r²SCAN on r²SCAN+rVV10 geometries run on amorphous SiO2 surface with OH at an areal density of 4.1 nm⁻², O atom (in a molecule with no bond to the surface; bonded to 2 H; accepting an H bond from O, donating an H bond to O) of intact adsorbed H2O, surface concentration Γ = 0.69 nm⁻² (remark: one small patch, and a learned potential made the glass; the surface is metastable, as it has a lower form) finished: Bader charge on O in the ground state = -1.29 e, q_Bader(O) with the core hole (hole charge included) = -0.97 e, Bader electrons gained by the adsorbate upon core-hole creation (overestimates the charge transfer) = 0.13
r²SCAN on r²SCAN+rVV10 geometries run on hydroxylated alpha-phase Al2O3 (0001) with 15.3 × 10¹⁴ bridging OH groups per cm², surface O atom (bonded to 2 Al, and to Al of the adsorbate; accepting an H bond from O; 0.1 Å above the adsorbate-free surface's top heavy atom) beside the adsorbed product of the step O-SiMe3* + AlMe3 → O-AlMe2* + SiMe4 (earlier: SiMe3(NMe2) binds at O-H and loses NMe2 as HNMe2), surface concentration Γ = 0.73 nm⁻² (remark: the product may have lower forms) finished: Bader charge on O in the ground state = -1.65 e, q_Bader(O) with the core hole (hole charge included) = -0.94 e
r²SCAN on r²SCAN+rVV10 geometries run on hydroxylated monoclinic HfO2(-111), with 2.3 terminal OH and 2.3 bridging OH per nm², surface O atom (bonded to 4 Hf; 2.8 Å below the surface's top heavy atom; one of 6 alike) finished: Bader charge on O in the ground state = -1.36 e, q_Bader(O) with the core hole (hole charge included) = -0.83 e